Simulation summary

[DFT-r2SCAN] NbWCr2 [Fm-3m]: elastic constant (C11) = 440 GPa, elastic constant (C12) = 138 GPa, elastic constant (C44) = 66.4 GPa
[r²SCAN+rVV10] Y6Si2SbTe3 [C2/m]: elastic constant (C11) = 145 GPa, elastic constant (C12) = 22.7 GPa, elastic constant (C13) = 28.3 GPa, elastic constant (C22) = 123 GPa, elastic constant (C23) = 56.3 GPa, elastic constant (C33) = 115 GPa